Simulation summary

When an H atom (neighbours In at 1.79 Å (which has 4 O), In at 1.88 Å (5 O); nearest O at 2.51 and 2.52 Å) at interstitial H (charge -1; as H on metal; nearest metals In at 1.8 Å, In at 1.9 Å, In at 3.0 Å, In at 3.1 Å and In at 3.1 Å) in amorphous In-Ga oxide (In:Ga = 3:1) is calculated with HSE06 on r2SCAN geometries (remark: such values missed their lab check, which had only other elements; a learned potential made the glass; usually not the lowest form at this charge), the ²H quadrupole coupling constant C_Q is 0.076 MHz and the EFG tensor asymmetry is 0.16.
When an H atom (of a hydroxyl; nearest O at 0.979 and 1.74 Å; its O has Ga at 1.93 Å (which has 4 O), In at 2.16 Å (6 O)) at interstitial H (charge -1; as a hydroxyl; nearest metals In at 2.5 Å, Ga at 2.6 Å, Ga at 2.6 Å, In at 3.0 Å and Ga at 3.2 Å) in amorphous In-Ga-O with In:Ga = 1:5 is calculated with LAK on r2SCAN geometries (remark: such values missed their lab check, which had only other elements; a learned potential made the glass; metals trap two of the electrons, and in HSE06 such forms are almost never as stable as charge +1), the ²H quadrupole coupling constant C_Q is 0.244 MHz and the EFG tensor asymmetry is 0.08.